First-principles data

one adsorbed Al atom on an Mo(110) substrate
functional: GGA-PBEsol
remark: the same calculation in r2SCAN+rVV10 missed its lab check on barriers
lowest-barrier direction's hop activation energy: 0.465 eV

a single W adatom on W(110) under 1.5% of biaxial compression
functional: GGA-PBEsol
remark: not checked against measurements
lowest-barrier direction's hop activation energy: 0.939 eV

a single Ni adatom on two layers of pseudomorphic Ni on Co(0001)
functional: r²SCAN+rVV10
remark: not checked against measurements; the added element's arrangement is assumed
lowest-barrier direction's hop activation energy: 0.106 eV

a single Ag adatom on one layer of pseudomorphic Ag on Ru(0001)
functional: r²SCAN+rVV10
remark: not checked against measurements; the added element's arrangement is assumed
lowest-barrier direction's hop activation energy: 0.041 eV

a single Mo adatom on Cu(100) with Zr in a quarter of its top layer
functional: RPBE
remark: not checked against measurements; the adatom is metastable, as it's lower once it enters or rearranges the surface; functionals disagree on its spin; the added element's arrangement is assumed
lowest-barrier direction's hop activation energy: 0.225 eV
activation energy for adatom exchange with a surface atom: 0.007 eV

individual Ir ad-atom on Ir(111) whose topmost layer has one in four atoms replaced by Ru
functional: r²SCAN+rVV10
remark: not checked against measurements; the added element's arrangement is assumed
lowest-barrier direction's hop activation energy: 0.383 eV

a single Rh adatom on Rh(111) with Mn in a quarter of its top layer
functional: GGA-PBEsol
remark: not checked against measurements; the added element's arrangement is assumed
lowest-barrier direction's hop activation energy: 0.236 eV

single Cr adatom on bare Ti-terminated TiN(111)
functional: RPBE
remark: the same calculation in r2SCAN+rVV10 missed its lab check on barriers; the program warned about an electronic state; the slab's magnetism may be an artefact
lowest-barrier direction's hop activation energy: 0.101 eV

single H atom adsorbed on bare Si(100) in the p(2×2) asymmetric-dimer reconstruction
functional: HSE06//r²SCAN+rVV10
remark: the same calculation in r2SCAN+rVV10 missed its lab check on barriers
lowest-barrier direction's hop activation energy: 1.902 eV
second-lowest directional hopping barrier for surface diffusion: 2.013 eV

lone Ru atom on otherwise adsorbate-free θ-TaN(0001) with Ta as the outermost layer
functional: r²SCAN+rVV10
remark: this method missed its lab check on barriers; the program warned about an electronic state; the slab's magnetism may be an artefact
lowest-barrier direction's hop activation energy: 0.378 eV

Ag adatom on Ag(111), ε_biax = +3%
functional: r²SCAN+rVV10
remark: not checked against measurements
lowest-barrier direction's hop activation energy: 0.067 eV

single Mo adatom on the Ta(110) surface whose outermost layer is one-quarter In
functional: GGA-PBEsol
remark: not checked against measurements; the added element's arrangement is assumed
lowest-barrier direction's hop activation energy: 1.655 eV
activation energy for adatom exchange with a surface atom: 0.931 eV